With DFT (r2SCAN), we obtain for the (100) surface of Li2CaAl2O2N2 (P42/m, tetragonal) a surface energy of 1.09 J m⁻².

With r2SCAN+rVV10, we obtain for the (201) surface of SnSiI8 (P213) a surface energy of 0.13 J m⁻².

With DFT (r2SCAN), we obtain for the (114) surface of Au7Zn (I4/mmm, tetragonal) a surface energy of 0.89 J m⁻².

Calculations on the (11-21) surface of CaRh3Ga2 (P6/mmm, hexagonal) with DFT (PBEsol) yield a surface energy of 1.58 J m⁻².

Calculations on the (0001) surface of YAuS2 (R-3m, rhombohedral) with r2SCAN+rVV10 yield a surface energy of 0.61 J m⁻².

Calculations on the (132) surface of BaCuInS3 (Cmcm, orthorhombic) with r2SCAN+rVV10 (remark: perhaps lowered by a distortion) yield a surface energy of 0.64 J m⁻².

With DFT (r2SCAN), we obtain for the (031) surface of Tl2Ir2O7 (Imma) a surface energy of 1.12 J m⁻².

Calculations on the (11-20) surface of Cs4K3Ge13 (P3m1, trigonal) with DFT (r2SCAN) (remark: perhaps lowered by a distortion) yield a surface energy of 0.09 J m⁻².

With DFT (r2SCAN), we obtain for the (0001) surface of ZnNi4O8 (R-3m, rhombohedral) a surface energy of 0.92 J m⁻².

With DFT (r2SCAN), we obtain for the (10-10) surface of AgAu2Al6 (P-3m1, trigonal) a surface energy of 1.32 J m⁻².

Calculations on the (10-1) surface of Cu2ZrSe3 (C2/m, monoclinic) with DFT (r2SCAN) yield a surface energy of 0.32 J m⁻².

Calculations on the (10-10) surface of GaAl7Sb8 (P3m1) with DFT (r2SCAN) yield a surface energy of 0.54 J m⁻².

Calculations on the (001) surface of Cu16Cd8RuSi7Te8S24 (Cm) with DFT (r2SCAN) (remark: may be polar) yield a surface energy of 0.62 J m⁻².

With DFT (r2SCAN), we obtain for the (001) surface of Li8MgNi (P4/nmm, tetragonal) a surface energy of 0.39 J m⁻².

With DFT (r2SCAN), we obtain for the (010) surface of K2Ir2Pt2GaAs3 (C2, monoclinic) a surface energy of 0.34 J m⁻².

With DFT (r2SCAN), we obtain for the (10-11) surface of CuAl2TaN4 (P-3m1, trigonal) a surface energy of 2.14 J m⁻².

Calculations on the (01-12) surface of ordered Ge0.5Si0.5 (R-3m, rhombohedral) with DFT (r2SCAN) yield a surface energy of 1.29 J m⁻².

With DFT (r2SCAN), we obtain for the (211) surface of CaMn7O12 (Im-3, cubic) a surface energy of 1.33 J m⁻².

With r2SCAN+rVV10, we obtain for the (001) surface of BiAsS4 (P21, monoclinic) a surface energy of 0.12 J m⁻².

Calculations on the (112) surface of Mg13Zn7Sb4O28F4 (I-42m) with DFT (r2SCAN) (remark: may be polar) yield a surface energy of 1.20 J m⁻².

Calculations on the (21-30) surface of Tl3VO4 (P63, hexagonal) with DFT (r2SCAN) yield a surface energy of 0.17 J m⁻².

With r2SCAN+rVV10, we obtain for the (211) surface of KAlTe2 (I-42d) a surface energy of 0.43 J m⁻².

With DFT (r2SCAN), we obtain for the (010) surface of CuNi2Te2 (Pmm2, orthorhombic) (NM calculation) a surface energy of 0.28 J m⁻².

Calculations on the (100) surface of LiBa24Sb6I29 (Cm) with DFT (r2SCAN) (remark: may be polar) yield a surface energy of 0.14 J m⁻².